PBEsol ΔSCF on r2SCAN+rVV10 geometries gives an F atom (bonded to C, and to Ta of the surface) of intact adsorbed hexafluorobutadiene on adsorbate-free cubic-phase TaN(100) with structural distortion (0.65 nm⁻² coverage) (remark: not checked against measurements; the thin slab distorts; the surface is metastable, as it has a lower form; the slab is probably too thin, so it may be 0.4 eV off; at best metastable, as a reacted form is lower) a core-level F 1s binding-energy shift (relative to F bonded to C in gaseous C4F6, 1.31 Å from its heavy neighbour, after adding the adsorbate-free surface's work function) of -4.83 eV.
B3LYP-D4/C-PCM gives the oxidation of the Si-H bond of SiF3-H by H2O2 in aqueous HCl (3 extra explicit H2O, preassociated etchant at 1 mol/L, multistep oxidation) (remark: this method missed its lab check) a Gibbs energy rise at 25 °C (between the two points that set ωB97M-V's barrier) of 69.3 kJ/mol.
rev-vdW-DF2 predicts that dissociation of adsorbed SiH4 into SiH3* and H* on the Ni/Si-terminated (111) surface of NiSi at an EtCp precoverage of 1.9 nm⁻² (in-plane cell area 1.54 nm²) (remark: the saddle has no imaginary mode on a rigid slab) has a Si-H distance in the transition state (breaking bond) of 1.60 Å, a net Bader charge on the adsorbate in the transition state of -0.02 e and a zero-point correction to the forward barrier of -0.01 eV.
PBEsol ΔSCF on r2SCAN+rVV10 geometries predicts that a C atom (in C9H24HfN3; bonded to 3 H and N; one of 3 alike) of the adsorbed product of the step Ge-H* + Hf(NEtMe)4 → Ge-Hf(NEtMe)3* + HNEtMe on Ge(100)-(2×1), with one H on each dimer atom (coverage 0.78 per nm²) (remark: not checked against measurements; the product may have lower forms) has a core-level C 1s binding-energy shift (relative to C bonded to 3 H and N in gaseous Hf(NEtMe)4, a mean over 4 such atoms) of -0.70 eV.
HSE06 ΔSCF on r2SCAN+rVV10 geometries predicts that a surface O atom (bonded to 2 Hf, and to Zr of the adsorbate; 0.2 Å below the adsorbate-free surface's top heavy atom) beside intact adsorbed ZrCl4 on (001) facet of monoclinic-phase HfO2, fluorinated to 7.6 bridging F per nm² (0.95 nm⁻² coverage) (remark: its lab check passed, but had no case like this; one of several forms of this termination; the surface is metastable, as it has a lower form) has a core-level O 1s binding energy (from the vacuum level of the adsorbate-free surface, calibrated to one measured line) of 536.56 eV and a core-level O 1s binding-energy shift (relative to the substrate's own line) of 0.08 eV.
r²SCAN gives O_i point defect near the SiO2-on-Si3N4 interface (d = 1.5 Å from interface 2 into the a-Si3N4, q = +2: bonded to 3 Si, q = -2: bonded to 2 Si, Fermi level at the valence-band maximum of amorphous Si3N4, relative to O2 molecules) (remark: one site in one model; not checked against measurements) a formation energy (charge 0) of -0.15 eV.
r²SCAN predicts that interstitial O at the Σ5 (310)[001] symmetric tilt grain boundary in bcc Mo (one O atom per 0.31 nm² of GB area, tension normal to the GB at 0 K, lateral lattice parameters fixed, 52-site bicrystal, minimum width 5.2 Å, GB spacing 13 Å) (remark: not checked against measurements; a rearranged structure's, as it gave way in part first, so it may depend much on the loading steps; usually a few % past an instability) has an ideal tensile strength (the highest normal stress) of 25.6 GPa.
HSE06 on r2SCAN geometries gives an O atom (bonded to 2 In, 1 Ga and 1 Zn; 2.95 Å from the defect) at interstitial H (charge +1; as a hydroxyl; nearest metals Zn at 2.4 Å, In at 2.6 Å, In at 2.7 Å, In at 2.8 Å and In at 3.4 Å) in amorphous InGaZnO_x (In/Ga/Zn molar ratio 3/1/1) (remark: such values missed their lab check; a learned potential made the glass) a quadrupole coupling C_Q of ¹⁷O of 2.79 MHz.
r2SCAN on r2SCAN+rVV10 geometries gives a free-standing (001) film of 3 cation layers cut from polar orthorhombic (Pca21) Hf0.5Zr0.5O2 (polar axis c, Hf and Zr in alternate planes, with 1 × (F⁻ added on the positive face and O replaced by F on the negative face) per 26 Å² cell) (remark: not checked against measurements; the bare film is only metastable) an energy change from the bare film (per pair of charges put on the faces, taking up HF and giving off H2O, negative if favorable) of -4.133 eV.
r2SCAN with semicore states predicts that a Zn atom (bonded to 4 O at 1.94 to 2.00 Å) (the 2nd highest in coupling of 3 such) in amorphous Ga-Zn oxide (Ga:Zn = 1:5) (defect-free, quenched sample 7) (remark: such values missed their lab check; a learned potential made the glass) has a quadrupole coupling C_Q of ⁶⁷Zn of 9.2 MHz.
RPBE ΔSCF on r2SCAN+rVV10 geometries gives an O atom (in CH3O; bonded to C, and to W of the surface) of reacted Si(nPr)(OMe)3 (split into C5H13O2Si (on W) and CH3O (on W)) on bare W(110) (coverage 0.67 per nm²) (remark: not checked against measurements; other products may be lower) a core-level O 1s binding-energy shift (relative to O bonded to C and Si in gaseous Si(nPr)(OMe)3, after adding the adsorbate-free surface's work function) of -1.95 eV.
HSE gives S on Si's site next to Zn on Si's site in diamond cubic Si (Fd-3m) (charge +1, spin 1/2, about Cs symmetry, nucleus: Si with 3 Si at 2.33 to 2.35 Å and 1 Zn at 2.34 Å, 3.97 Å from the atom with the most spin) (remark: probably depends on the cell's size; rough, as it's sensitive to the k-mesh; the isotropic part lacks core polarization) a principal ²⁹Si hyperfine value (smallest in size) of 8.88 MHz, a principal ²⁹Si hyperfine value (middle in size) of 12.2 MHz and a principal ²⁹Si hyperfine value (largest in size) of 13.1 MHz.
HSE06-D3(BJ)//r2SCAN+rVV10 with a ωB97M-V cluster correction predicts that the etch step (*C)2(*CH)CH + Br(g) → (*C)2(*CH)C• + HBr(g) (Br• taking H) on diamond(100)-(2×1), with one H on each dimer atom (1.01 nm² cell) (remark: not checked against measurements; without the halogen atom's spin-orbit coupling) has a reaction energy (from the separated reactants to the separated products) of 0.88 eV.
r2SCAN+rVV10 gives a threefold-coordinated As with a dangling bond (bonded to one Al, one Ga and one In) near the interface of Al2O3 on As-terminated (001) In0.5Ga0.5As (1.0 Å into the In0.5Ga0.5As from interface 2, the lower As-terminated (001) face of In0.5Ga0.5As against Al2O3, total charge 0, reaction: As-H + HCl → As-Cl + H2) (remark: one path at one site in one model; an end point may not be fully relaxed; not checked against measurements) an energy of the initial state relative to the neutral passivated site alone and HCl in the gas of 1.04 eV and a reaction energy from separated reactants to separated products of -0.01 eV.
DFT-LDA gives HfO2:(Si,Ce) in the polar Pca2₁ phase, on 3.12% and 3.12% of cation sites respectively (zero stress, single Hf30SiCeO64 SQS, homogeneous polarization switching via Pbcm, O ions crossing the cation planes) (remark: not checked against measurements) a switching barrier of 164.7 meV per formula unit, an energy of the reversed state relative to the start, with the dopants left in place of 2.4 meV per formula unit and a spontaneous polarization (half the charge switched along c) of 72.8 μC/cm².
ωB97M-V/SMD//B3LYP-D4 gives aqueous-phase Ge-O bond scission by HCl in the SiGe oxide model cluster Ge(OH)F2-OSiH3 (associative route in 1 M pre-associated etchant with 3 extra explicit solvent waters) (remark: this method missed its lab check) an electronic energy of the third intermediate relative to the separated reactants (adduct) of -71.6 kJ/mol, an electronic energy of the fourth transition state relative to the separated reactants (Ge-O breaks) of -48.2 kJ/mol and an electronic energy of the product complex relative to the separated reactants of -66.1 kJ/mol.
PBEsol on HSE06 geometries gives a defect pair of zirconium substituting for silicon and tin substituting for silicon in alpha-quartz silicon dioxide (charge +1, spin 1/2, about C1 symmetry, nucleus: Si with 4 O at 1.61 to 1.62 Å, 4.73 Å from the atom with the most spin) a net spin on the atom (in its Voronoi cell) of 0.000 electrons.
HSE gives a palladium interstitial in lead zirconate titanate 50/50 (R3m, rhombohedral) a distance from the Pd atom to its nearest neighbour, O (charge +4) of 1.99 Å, a distance from the Pd atom to its nearest neighbour, O (charge +3) of 2.01 Å, a distance from the Pd atom to its nearest neighbour, O (charge +2) of 2.01 Å, a distance from the Pd atom to its nearest neighbour, O (charge +1) of 2.18 Å and a distance from the Pd atom to its nearest neighbour, O (charge 0) of 2.09 Å.
HSE06 on r2SCAN geometries gives a Zn atom (bonded to 4 O; 3.63 Å from the defect) at an O vacancy (charge +2; the missing O was bonded to 4 Zn; nearest metals Zn at 1.8 Å, Zn at 1.9 Å, Zn at 2.0 Å, Zn at 2.1 Å and Zn at 3.0 Å) in amorphous oxide of In and Zn in the atomic ratio 1:3 (remark: such values missed their lab check; a learned potential made the glass; the sign means little, as η is near 1) a quadrupole coupling C_Q of ⁶⁷Zn of 17.7 MHz.
harmonic transition-state theory on rev-vdW-DF2 gives the reaction Co(iPr-dad)2* → Co(CH3CH(CH3)NCHCNCH(CH3)CH3)(iPr-dad)* + H* on Si-terminated CoSi2(111) precovered with 0.7 iPr-dad per nm² (1.49 nm² cell, iPr-dad: 1,4-diisopropyl-1,4-diazabutadiene) (remark: this method missed its lab check on clean surfaces' barriers; any barrier to entering the layer is left out; may be too fast, as any rise to the separated fragments isn't counted) a log10 of the reaction probability per collision from the gas (300 °C, if the layer doesn't block it) of -5.2.
PBEsol (partly with r2SCAN force constants) + T-matrix and Boltzmann transport gives W on Al's site in wurtzite AlN (P63mc) (charge +2, 1 unpaired electron, no free-carrier scattering, 1e20 defects/cm³, averaged over directions) (remark: the same calculation in r2SCAN missed its lab check on dopants that give free carriers; the defect's scattering is probably a little low; leaves out scattering by the defect's spin or reorientation; from a small supercell, whose images affect the defect strongly; the force constants are rough; sensitive to a small gap between the defect's levels) a reduction of the lattice thermal conductivity at 300 K of 73 % and an added thermal resistivity at 300 K of 8.5 m K/kW.
CCSD(T)//ωB97X-D3(BJ) gives the gas-phase dissociation TeMe(OtBu) → TeMe + OtBu (remark: not checked against measurements) a bond dissociation energy at 0 K of 2.29 eV.
rev-vdW-DF2 predicts that CH3CHI adsorbed on F-precovered Ru(0001) with 11.8 F atoms per nm² (in-plane cell area 1.02 nm²) (remark: this method missed its lab check on clean surfaces) has a formation energy (against CH4(g), HI(g) and H2(g)) of 1.40 eV and a change in adsorption energy from the clean surface (positive if weaker) of -0.48 eV.
harmonic transition-state theory on RPBE//rev-vdW-DF2 gives the reaction HCHO* → HCO* + H* on Rh(111) precovered with 1.3 hfac per nm² (1.57 nm² cell, hfac: hexafluoroacetylacetonate) (remark: any barrier to entering the layer is left out) a log10 of the reaction probability per collision from the gas (300 °C, if the layer doesn't block it) of -1.9.